A nearest-neighbor Si(Hf)–W(Hf) pair in HfZrO₄ (space group Pc, #7) (polar orthorhombic phase, Hf and Zr in alternate (001) planes, charge +1, spin 1/2, about C1 symmetry, nucleus: W with 7 O at 1.87 to 2.36 Å, part of the defect and with the most spin) was studied in DD-PBE0 on HSE06 geometries (remark: transition-metal guests' couplings missed their lab check; the orbital term is left out, and may be large; the isotropic part lacks core polarization), where its axial hyperfine parameter b for ¹⁸³W (with A∥ = a + 2b) equals -35.8 MHz.